With r2SCAN, we obtain for Hf₂Pd₃Si₄ [P3̄m1] (in the Hf₂Ni₃Si₄ lattice) a mean NN distance of 2.369 Å and an average first-shell bond length around the Pd site of 2.404 Å.
With HSE06, we obtain for 6H-Ba₄Ta₂O₉ [P6₃/m] (+2.4% strain along [11̄00], no Poisson relaxation) a mean NN distance of 2.154 Å, a d_min(Ta–first shell) of 1.895 Å and a distance from tantalum to the furthest atom in its first coordination sphere of 1.899 Å.
With r2SCAN, we obtain for Ti₂CuAl₄ [R3̄m] (in the Pt₂CuAl₄ lattice) a mean NN distance of 2.603 Å and a ⟨d⟩ from the Ti site to its 11 NNs of 2.791 Å.
Calculations on PtPdSi2 [P21/m] (-3% biaxial strain in the (100) plane, other dimensions held) with r2SCAN yield a mean NN distance of 2.405 Å, a d_min(Pd–first shell) of 2.405 Å and a distance from palladium to the furthest atom in its first coordination sphere of 2.879 Å.